formula, symmetry, case, experiment, method, remark, result
TlZrF5, P21/c, -, -, r2SCAN+rVV10, -, energy of formation -3.52 eV/atom
CdZn3Se4, P-43m, -, -, Boltzmann equation in r2SCAN, -, "share of the lattice thermal conductivity that is tunnelling between modes at 300 K by the Boltzmann equation in r2SCAN 1.85 %; ratio of the best direction's lattice thermal conductivity to the worst's at 300 K by the Boltzmann equation in r2SCAN 1.00; lattice thermal conductivity in its worst direction at 300 K by the Boltzmann equation in r2SCAN 8.34 W/(m K); mean width of the phonons, as a share of their frequency, at 300 K by the Boltzmann equation in r2SCAN 1.32 %; mean lattice thermal conductivity at 300 K by the Boltzmann equation in r2SCAN 8.34 W/(m K); mean lattice thermal conductivity in r2SCAN at 300 K in grains of 20 nm 2.2 W/(m K)"
chalcopyrite-type ZnGeP2(101) surface, -, -, -, DFT-r2SCAN, -, surface energy 0.94 J/m2
Sr3CaN2Cl2(010) surface, "Cm, no. 8", -, -, r2SCAN+rVV10, -, surface energy 1.00 J/m2
Zr3Mn2Ga6 intermetallic, "Pmmn, no. 59", -, -, "r2SCAN, Reuss's bound at 300 K", -, Reuss bulk modulus at 300 K by r2SCAN 100.4 GPa
LuCu4In, F-43m, (110) surface, -, DFT-r2SCAN, -, work function 4.24 eV
silver zinc tin sulfide (Ag2ZnSnS4), "I-42m, no. 121", -, -, DFT-r2SCAN, -, lattice thermal conductivity in its best direction at 300 K by the Boltzmann equation in r2SCAN 1.60 W/(m K)
TmMn2O5, Pbam, -, -, DFT-HSE06, 4f levels left out, calculated band gap 3.01 eV
scandium titanium germanide (ScTiGe4), "Amm2, no. 38", -, -, DFT-r2SCAN, -, energy of formation -0.49 eV/atom
Sr2OTe, "P4/nmm, no. 129", -, -, r2SCAN+rVV10, -, shear modulus 21 GPa; Young's modulus 56 GPa
magnesium tin arsenide (MgSn2As2), "Cmc21, no. 36", -, -, r2SCAN+rVV10, -, bulk modulus 38 GPa
NbTe4Br, C2/c, -, -, r2SCAN+rVV10, -, lattice thermal conductivity along a at 300 K by the Boltzmann equation in r2SCAN 1.54 W/(m K); lattice thermal conductivity along b at 300 K by the Boltzmann equation in r2SCAN 0.57 W/(m K); lattice thermal conductivity along c at 300 K by the Boltzmann equation in r2SCAN 3.84 W/(m K); free path beyond which half of the heat is carried at 300 K by the Boltzmann equation in r2SCAN 24.5 nm; mean lattice thermal conductivity with one isotope of each element at 300 K by the Boltzmann equation in r2SCAN 1.90 W/(m K); share of the heat-carrying phonons' scattering that is by four-phonon collisions at 300 K by the Boltzmann equation in r2SCAN 9.3 %
Ca2NdNbO6, Pc, "temperature: 300, mass of: Nd, mass: 40.0", -, "Boltzmann equation in r2SCAN, with Nd's mass set to 40", -, "mean lattice thermal conductivity at 300 K by the Boltzmann equation in r2SCAN, with one element's mass changed 2.10 W/(m K); lattice thermal conductivity in its best direction at 300 K by the Boltzmann equation in r2SCAN, with one element's mass changed 2.17 W/(m K); lattice thermal conductivity in its worst direction at 300 K by the Boltzmann equation in r2SCAN, with one element's mass changed 1.99 W/(m K); ratio of the best direction's lattice thermal conductivity to the worst's at 300 K by the Boltzmann equation in r2SCAN, with one element's mass changed 1.09; mean lattice thermal conductivity with one isotope of each element at 300 K by the Boltzmann equation in r2SCAN, with one element's mass changed 2.10 W/(m K); mean width of the phonons, as a share of their frequency, at 300 K by the Boltzmann equation in r2SCAN, with one element's mass changed 4.97 %"
Hg2GeSe4, "I-4, no. 82", -, band gap = 1.17 eV (low-temperature tetragonal), DFT-HSE06, -, calculated band gap 1.25 eV
HoNiC2, Amm2, -, -, DFT-r2SCAN, -, "spread of the superconducting gap over the Fermi surface in r2SCAN, with any correction for spin-orbit coupling 41 %; London penetration depth without defects in r2SCAN, with any correction for spin-orbit coupling 76 nm; coherence length without defects in r2SCAN, with any correction for spin-orbit coupling 152 nm; product of λ and the phonons' mean square energy in r2SCAN, with any correction for spin-orbit coupling 953 meV²; logarithmic mean energy of the phonons that couple in r2SCAN, with any correction for spin-orbit coupling 19.4 meV"
Hf2Zn intermetallic, "I4/mmm, no. 139", -, -, DFT-r2SCAN, -, calculated band gap 0.00 eV